Formula  Method  Remark  Result
reaction CHCHCHC* + O* → CCHCHC* + OH* on the Ru(0001) surface  harmonic transition-state theory on rev-vdW-DF2  this method missed its lab check on barriers  log10 of the site-normalized forward rate constant in s⁻¹ at unit coverages, 200 °C -1.5; log10 of the site-normalized forward rate constant in s⁻¹ at unit coverages, 300 °C 1.1; log10 of the site-normalized forward rate constant in s⁻¹ at unit coverages, 400 °C 3.0; log10 of the reverse rate coefficient in s⁻¹ per surface site at 300 °C, for unit coverages of the reacting species 4.9
loss of one O atom from adsorbed MoOF to the Mo(321) surface, leaving MoF* and O*  harmonic transition-state theory on optB88-vdW//rev-vdW-DF2  the same calculation in rev-vdW-DF2 missed its lab check on barriers  lg(k_fwd/s⁻¹) at 200 °C 7.6; lg(k_fwd/s⁻¹) at 300 °C 8.7; lg(k_fwd/s⁻¹) at 400 °C 9.4; log10 of the reverse rate coefficient in s⁻¹ per surface site at 300 °C, for unit coverages of the reacting species 7.1